Computed values

Compound & Symmetry & System & Theory & Remark & Result \\
\hline
AlN (aluminum nitride) & - & Ni hopping between interstitial positions, wurtzite, charge state +2, unpaired electrons: 2 & RPA+ on HSE06's orbitals & this method missed its lab check & diffusion barrier in the (0 0 1) plane 2.03 eV \\
SiC & - & N migration by the interstitial mechanism, 3C, charge 0, unpaired electrons: 1 & DFT (r2SCAN) & this method missed its lab check & energy barrier for migration in three dimensions 2.18 eV \\
ZnS & F-43m & Ti migration by the vacancy mechanism, zinc-blende, on Zn's site, paired with a vacancy of Zn, charge 0 & DFT (r2SCAN) & - & 3D migration energy barrier Em 1.24 eV; maximum saddle-point energy of jumps in which the solute moves 0.99 eV \\
SrO2 & Pnma & interstitial H & hybrid DFT (HSE06) & further charges may be stable & transition level ε(+/-) measured from the VBM 0.71 eV; transition level ε(+/-) measured down from the CBM 3.54 eV \\
orthorhombic Hg2MgS3 & Imm2 & missing S atom (VS), site 4d at 0 0.16 0.25, in the growth that favours it most & r2SCAN+rVV10 with HSE06 band edges & - & E_form at the VBM (q = +2) -0.39 eV; E_form at the VBM (q = 0) 1.44 eV; E_form at the VBM (q = -1) 3.21 eV; E_form at the VBM (q = -2) 4.83 eV \\
tetragonal Zn12Sc(1 1 0) & I4/mmm & top layer half a plane of Zn, then 2 Zn and 2 Zn & DFT (r2SCAN) & - & vacuum work function 4.46 eV \\
tetragonal CuLaSb2 & P4/nmm & - & r2SCAN+rVV10 & - & density of states at the Fermi level with spin-orbit coupling 0.36 per eV per atom \\
MgO & Fm-3m & Ga on Mg's site next to interstitial H & hybrid DFT (HSE06) & - & metastable transition level ε(-/2-) measured from the VBM 5.97 eV; metastable transition level ε(-/2-) measured down from the CBM 0.57 eV \\
rhombohedral Mg3TeO6 (magnesium orthotellurate) & R-3 & Mg interstitial (Mg_i) & hybrid DFT (HSE06) & further charges may be stable & transition level ε(2+/+) measured from the VBM 4.12 eV; transition level ε(2+/+) measured down from the CBM 0.99 eV; transition level ε(+/0) measured from the VBM 4.21 eV; transition level ε(+/0) measured down from the CBM 0.89 eV \\
FeGa3 & P42/mnm & Ga vacancy, site 4c at 0 0.5 0, in the growth that favours it most & r2SCAN with HSE06 band edges & - & E_form (EF at midgap) 1.69 eV \\
SrMnNiP2 & I-4m2 & (103) surface, ending in Mn over P & DFT (r2SCAN) & - & vacuum work function 3.21 eV \\
monoclinic Ca4GeN4(1 0 0) & P21/c & top layer Ca, then N, from the bulk band edges & DFT (r2SCAN) & - & E_vac − E_VBM 2.96 eV \\
Mg2C & Fm-3m & Al on C's site & hybrid DFT (HSE06) & - & transition level ε(2+/+) measured from the VBM 0.39 eV; transition level ε(2+/+) measured down from the CBM 1.01 eV; transition level ε(+/0) measured from the VBM 0.74 eV; transition level ε(+/0) measured down from the CBM 0.66 eV; transition level ε(0/-) measured from the VBM 1.05 eV; transition level ε(0/-) measured down from the CBM 0.35 eV \\
cubic Sc2GeSe4 & Fd-3m & As incorporated on the Ge sublattice (AsGe), in the growth that favours it most & r2SCAN+rVV10 with HSE06 band edges & further charges may be stable & E_form (EF at midgap) 0.43 eV \\
orthorhombic FeMn2Ge3(1 1 0) & Cmmm & top layer half a plane of MnGe, then Ge & DFT (r2SCAN) & - & E_surf 1.35 J/m^2 \\
TmPtSb & F-43m & C on Sb's site, in the growth that favours it most & r2SCAN with HSE06 band edges & - & E_form at the VBM (q = 0) 5.01 eV; E_form at the VBM (q = -1) 5.03 eV \\
tetragonal Sn3La5O(0 0 1) & I4/mcm & top layer half a plane of SnO, then 2 La & DFT (r2SCAN) & - & E_surf 0.96 J/m^2 \\
CdGa4P4S & R3m & S vacancy & r2SCAN with HSE06 band edges & further charges may be stable & number of unpaired spins in charge state +2 0.00; number of unpaired spins in charge state 0 0.00; number of unpaired spins in charge state -1 1; number of unpaired spins in charge state -2 0.00 \\
hexagonal Ga2AuCuO4 & P-6m2 & Au-on-Cu antisite defect (AuCu), in the growth that favours it most & r2SCAN with HSE06 band edges & - & E_form (EF at midgap) 0.31 eV \\
orthorhombic LiVO(PO4) (lithium vanadyl phosphate) & Pnma & (1 0 1) slab, top layer O, then half a plane of Li and VO2, from the bulk band edges & r2SCAN+U & - & EA 4.19 eV \\
cubic SiAs4Se8 & F-43m & neutral missing Si atom (VSi), Si-rich & r2SCAN+rVV10 & - & ΔM_tot 0.0 μ_B \\
Mg4HgS5 & R3m & interstitial H & DD-RSH-CAM & - & transition level ε(+/-) measured from the VBM 2.34 eV; transition level ε(+/-) measured down from the CBM 0.82 eV \\
tetragonal NbO2 (niobium dioxide) & I41/a & (1 1 0) slab, top layer O, then O and Nb & DFT (r2SCAN) & - & perpendicular relaxation of the outermost oxygen atoms away from the slab's central plane -0.18 angstrom \\
inverse spinel nickel gallate(1 1 0) & P4122 & top layer half a plane of Ga, then NiGaO4, Ga, NiGaO4, Ga, NiGaO4 and Ga & r2SCAN+U & - & ESS − EV (filled surface states) 0.45 eV; direction-averaged surface stress (tensile positive) -0.6 N/m \\